Calculated properties

Within transition-state theory on HSE06-D3(BJ)//r²SCAN+rVV10, the reaction Mo(CO)6 → Mo(CO)5* + CO on a-Si3N4 with 4.3 NH2/nm² and 4.3 NH/nm² (cell footprint 1.16 nm², gas pressure set to 10 Pa) (remark: r2SCAN+rVV10 missed its lab check on sticking probabilities; its edge-sharing tetrahedra may be unusually reactive; one patch of a glass that a learned potential made; the slab has a lower form) is found to have an Arrhenius activation energy of the reaction from the adsorbed state at 250 °C of 1.15 eV, a log k (base 10, k in s⁻¹) for the surface reaction from the adsorbed state at 250 °C of 1.6, a log10 of the back-reaction rate constant in s⁻¹ at 250 °C of 2.0 and a log10 γ (γ = reaction probability per collision) at 250 °C of -9.8.

the gas-phase dissociative electron attachment e⁻ + TiCl(OEt) → TiCl⁻ + OEt was studied in ωB97M-V//ωB97X-D3(BJ) (remark: not checked against measurements; a structure keeps a stray imaginary mode), where its thermochemical onset at 0 K equals 3.56 eV.

The reaction O-Ru(EtCp)* + H2O → O-Ru(OH)* + EtCpH (co-reactant's ligand exchange; following O-H* + Ru(EtCp)(dmpd) → O-Ru(EtCp)* + Hdmpd; the grafted Ru is bonded to one O and one OH of the surface; dmpd = 2,4-dimethylpentadienyl) on alpha-cristobalite SiO2 (101) surface, single silanol coverage 4.9 /nm² (A = 1.63 nm² per surface cell) was studied in rev-vdW-DF2//r²SCAN+rVV10 (remark: r2SCAN+rVV10 missed its lab check on barriers; a lower path may exist; a spin crossing wasn't calculated), where its transition-state energy relative to the adsorbed state equals 0.94 eV, its ETS − E(separated reactants) equals 0.07 eV, its backward barrier from an intermediate equals 0.31 eV and its overall energy barrier including desorption (largest rise from any state to a later one) equals 3.96 eV.

CH3CH(CH2)CH3 transfer from adsorbed CpAl(CH3CH(CH2)CH3)2 to the Al/Sc-terminated Al3Sc(111) surface to leave adsorbed CpAl(CH3CH(CH2)CH3) was studied in RPBE//rev-vdW-DF2 (remark: the reactant is unbound in this method, so this means little), where its activation energy (Ea) relative to the adsorbed reactant state equals 0.61 eV.

Al on Ga's site in wurtzite GaN (space group P63mc) (charge 0) was studied in DFT (r2SCAN), where its 4-atom average of the N net atomic charge (Bader) at 1.9 Å from the defect center equals -1.81 e, its 11-atom average of the Ga net atomic charge (Bader) at 3.2 Å from the defect center equals 1.61 e and its Bader charge of one N atom 3.2 Å from the defect center equals -1.62 e.

Within ωB97M-V//ωB97X-D3(BJ), the gas-phase dissociation SiH2(iBu)⁻ → SiH2⁻ + iBu (remark: not checked against measurements) is found to have a D(0 K) of 2.86 eV.

Within DD-PBE0, Cl on O's site in amorphous InGaZnO4 of low density (5.24 g/cm³) (at an O site originally bonded to Ga at 1.86 Å, Ga at 1.90 Å, Zn at 2.03 Å, Zn at 2.27 Å, Fermi level at the conduction band minimum, against ½Cl2 and ½O2) (remark: a learned potential made the glass; not checked against measurements; one site in one model; the ion has left its site, so it's more like an interstitial near a neutral vacancy; a lower form of another sort isn't counted) is found to have a defect formation energy E^f[X^q] for q = -1 of 2.07 eV.

Within RPBE + defect scattering theory, Cl substituting for Al in an off-center position in ScAl (space group Pm-3m) (remark: not checked against measurements) is found to have a Δρ0/c in the dilute limit of 21.8 μΩ cm per at.%.

Cl adatom on a freestanding 1T-phase HfS2 monolayer was studied in hybrid DFT (HSE06) (remark: such values missed their lab check), where its (+/−) charge transition level above the VBM equals 0.96 eV, its (+/−) charge transition level below the CBM equals 1.23 eV and its position of the +1/-1 defect transition level relative to E_vac equals -6.10 eV.

The etch step (*Si)SiF3 + F(g) → *Si• + SiF4(g) (F• breaking the last Si-Si back bond; once the site has reacted with 2 F2) on Si(100)-(2×1), with one F on each dimer atom (1.18 nm² cell) was studied in HSE06-D3(BJ)//r²SCAN+rVV10 with a ωB97M-V cluster correction (remark: not checked against measurements), where its overall reaction energy, separated reactants to separated products equals -4.34 eV.

the O-site N dopant in amorphous InGaZnO (In/Ga/Zn = 1/1/4) (threefold O site in the pristine host, with Ga at 1.82 Å and Zn at 1.89 and 1.92 Å) was studied in HSE06 (relaxed in HSE06) (remark: a learned potential made the glass; not checked against measurements, and a related check on crystals missed; one site in one model), where its effective U parameter (correlation energy) equals 1.84 eV.

polar Pca2₁ ZrO2 containing Ba on 3.12% of cation sites together with compensating O-site vacancies on 1.56% of O sites ((111) film, equibiaxial strain -1%, one SQS realization, cell contents Zr31BaO63) was studied in DFT (r2SCAN) (remark: not checked against measurements), where its unit-cell dimension a equals 5.283 angstrom, its b lattice parameter equals 5.056 angstrom and its c equals 5.105 angstrom.

1T-TiS2 monolayer, free-standing, with adjacent upper-face and lower-face S vacancies at minimum separation and one Ga atom was studied in rev-vdW-DF2 on r²SCAN+rVV10 geometries (remark: not checked against measurements; the empty opening is metastable; assumes that the spin changes freely), where its permeation barrier across the sheet, referenced to the landing site equals 1.41 eV.

A C atom (bonded to 2 C and S, and to Ru of the surface) of intact adsorbed PhSH on pristine ruthenium (0001) substrate (adsorption density 0.99 nm⁻²) was studied in PBEsol ΔSCF on r²SCAN+rVV10 geometries (remark: not checked against measurements; at best metastable, as a reacted form is lower), where its core-level C 1s binding-energy shift (relative to C bonded to 2 C and S in gaseous PhSH, after adding the adsorbate-free surface's work function) equals -0.94 eV.

Within transition-state theory on HSE06-D3(BJ)//r²SCAN+rVV10 with a ωB97M-V cluster correction, the etch step (*Ge)3GeH + HF(g) + H2O(g) → (*Ge)3GeF + H2(g) + H2O(g) (HF replacing H, with H2O as the proton's relay) on Ge(111), with one H on each top Ge atom (1.25 nm² cell) (remark: r2SCAN+rVV10 missed its lab check on barriers) is found to have a base-10 logarithm of the first-order rate constant in s⁻¹ for reaction of the adsorbed reactant at 25 °C of -16.6, a base-10 logarithm of the first-order rate constant in s⁻¹ for reaction of the adsorbed reactant at 250 °C of -5.0 and a base-10 logarithm of the first-order rate constant in s⁻¹ for reaction of the adsorbed reactant at 600 °C of 1.2.

the reaction H2* → 2 H* on Si-terminated tetragonal MoSi2(112) precovered with 12.1 Si per nm² (in-plane cell area 1.24 nm²) was studied in optB88-vdW//rev-vdW-DF2 (remark: the same calculation in rev-vdW-DF2 missed its lab check on clean surfaces' barriers; the surface itself rearranges; the layer rearranges into a lower form than its reference; it binds differently on the clean surface), where its ETS(covered) − ETS(clean), both relative to the gas phase equals -0.01 eV.